First-principles data

Crystal, Symmetry, System, Theory, Remark, Result
bixbyite indium oxide, Ia-3, point defect Mg(i), HSE06, a further charge may be stable; a lower state may be missing; this method missed its lab check, maximum stable charge state 2 e; lowest value of q among the stable charge states 0.00 e
bare Ir(111), -, "Ga atom (in Cl2Ga; bonded to 2 Cl, and to 2 Ir of the surface) of reacted GaCl3 (split into Cl2Ga (on Ir) and Cl (on Ir)), coverage 0.98 per nm²", r²SCAN+rVV10, other products may be lower, minimum Ga–Cl bond length 2.12 Å; longest Ga–Cl bond 2.38 Å; distance from adsorbate Ga to the bonded surface Ir atom 2.48 Å; vertical distance above the highest heavy atom of the adsorbate-free surface 2.1 Å
kingstonite (Rh3S4), -, "DFT-r2SCAN optimised structure, c_0 < a_0 < b_0", LAK + Boltzmann transport with a constant relaxation time, the same calculation in r2SCAN missed its lab check on Hall coefficients for a constant mean free path; the mean Hall coefficient's sign depends on the scattering that is assumed, orientationally averaged weak-field ordinary Hall coefficient at 295 K -3.23 ×10⁻¹⁰ m³/C
cyclo[C(CH(CH3)2)CH2CH2CH(CH3)CHCH](ads) → cyclo[C(CH(CH3)2)CH2CH2C(CH3)CHCH](ads) + H(ads) on Ru(10-15), -, -, optB88-vdW//rev-vdW-DF2, not checked against measurements, "reaction energy relative to isolated adsorbed species, without coadsorbate interactions -0.39 eV"
CH2NH* on Hf/N-terminated HfN(100), -, -, detailed balance with unit sticking on r²SCAN+rVV10//rev-vdW-DF2, the same calculation in rev-vdW-DF2 missed its lab check on binding energies, log10 k_des(200 °C) in s⁻¹ -8.8; log10 k_des(300 °C) in s⁻¹ -4.3; log10 k_des(400 °C) in s⁻¹ -1.2
the Al adatom on Al/Mo-terminated A15 Mo3Al(100), -, "ideal cut, lowest-energy termination", r²SCAN + transition-state theory with r²SCAN vibrations, this method missed its lab check on pure metals' adatoms; may include the magnetism of the slab's underside; uses lower magnetic states in which it wasn't relaxed; this ideal face wouldn't be stable in equilibrium, log₁₀[D/(cm² s⁻¹)] of the defect itself at 300 °C in the faster of two perpendicular surface directions -12.2
gas-phase reaction BBr3 → BBr2 + Br, -, -, ωB97M(2)//PBE0-D3(BJ), not checked against measurements, ΔH_298K of reaction 415.6 kJ/mol
4H-SiC (space group P6₃mc) in which Sb replaces 2.78% of the C atoms (1.3×10²¹ cm⁻³), -, "neutral dopant in a periodic supercell, hexagonal site with 4 Si neighbors, undoped r2SCAN lattice parameters, 3m site symmetry, without SOC", LAK on r²SCAN geometries, "not checked against measurements; another form is close in energy, and other methods may prefer it", E_F − E_CBM of the pure host at equal electron concentration with a homogeneous compensating background charge 0.372 eV
single Ir atom on freestanding pristine monolayer 1H-NbS2, -, at the minimum-energy position, rev-vdW-DF2, -, Hirshfeld magnetic moment of Ir 0.00 μ_B; net spin magnetization 0 μ_B
free-standing (010) slab of monoclinic (P21/c) Hf0.5Zr0.5O2 with 12 cation layers, -, "alternately stacked hafnium and zirconium planes, uncoated", one-shot HSE06 on r²SCAN+rVV10 orbitals and geometries, not checked against measurements, surface formation energy (mean of both faces) 1.38 J/m^2; excess energy over the monoclinic bulk crystal (space group P21/c) 190.7 meV per cation
Si dangling bond (backed by two Si and one O) with added OH near the interface of HfO2 on Si(001), -, "at a depth of 0.5 Å in Si, measured from interface 1 between its upper (001) face and HfO2", HSE06, one site in one model; shallow levels aren't counted; a lower structure may be missing, thermodynamically stable charge state across the entire band gap of Si 0.00 e
isolated neutral Si–S diatomic system, -, "b = 0 trajectory on the lowest electronic state found, as a function of relative translational energy", scalar-relativistic MP2, not checked against measurements, turning-point distance for a collision energy of 1000 eV 0.4158 Å; turning-point distance for a collision energy of 3000 eV 0.2506 Å
cubic AlP (aluminum phosphide), F-43m, "Y on Al's site at the intrinsic stacking fault on (111), charge state 0, relative to its bulk site", r²SCAN (VASP), not checked against measurements, "segregation energy in a hexagonally stacked layer 0.4 Å from the fault centre towards the cation face -0.161 eV; segregation energy E_seg (negative if favourable) in locally hexagonal stacking, 2.8 Å from the fault centre on the anion-face side -0.035 eV; site energy at 3.6 Å from the fault center toward the cation face (cubic stacking) -0.133 eV; relative defect energy ΔE at a cubic (k) site 5.9 Å from the fault mid-plane towards the anion-polar face 0.001 eV; site energy at 9.9 Å from the fault center toward the cation face (cubic stacking) -0.001 eV"
gas-phase reaction ReI6 → ReI5 + I, -, -, ωB97M(2)//PBE0-D3(BJ), "the functionals disagree widely; a species has a lower, rearranged form", BDE at 298 K 10.2 kJ/mol
decomposition of adsorbed CC(O)CHC(C)O to adsorbed CC(O)CHCO and adsorbed atomic carbon on the Rh(211) surface, -, -, optB88-vdW//rev-vdW-DF2, the same calculation in rev-vdW-DF2 missed its lab check; a much lower path may exist, activation barrier relative to the adsorbed reactant 1.46 eV
C dangling bond (backed by three Si) with added OH near the interface of SiO2 on the polar faces of 4H-SiC, -, "d = 1.0 Å into 4H-SiC, interface 2: SiO2/C-face 4H-SiC(000-1)", r2SCAN, "one site in one model; the site was built around H, so may be tight; a lower structure may be missing; not checked against measurements", "dissociation energy into the defect plus a free OH radical (positive if bound), charge 0 conserved 3.01 eV; binding energy (positive if bound) relative to a free OH radical (Fermi level at the VBM of 4H-SiC) 3.01 eV; binding energy (positive if bound) relative to a free OH radical (Fermi level at mid-gap of 4H-SiC) 3.01 eV; binding energy (positive if bound) relative to a free OH radical (Fermi level at the CBM of 4H-SiC) 1.78 eV"